Simulation summary

r2SCAN+rVV10 run on bare (100) face of TiN, inhibitor layer of pinacolborane (bound by HBpin → HBpin*), A = 1.78 nm², θ = 0.6 molecules nm⁻² (remark: its electronic state is in doubt) finished: fraction of surface area covered by the molecules' vdW spheres = 0.22, maximum pinhole diameter = 11.0 Å, mean molecular height above the surface, measured to the topmost atom = 5.3 Å
r2SCAN+rVV10 run on bare cubic TaN(100), distorted, inhibitor layer of ethanol (bound by EtOH → C2H5O* + ½ H2), A = 1.54 nm², θ = 0.6 molecules nm⁻² (remark: its electronic state is in doubt) finished: fraction of surface area covered by the molecules' vdW spheres = 0.12, maximum pinhole diameter = 12.3 Å, mean molecular height above the surface, measured to the topmost atom = 3.5 Å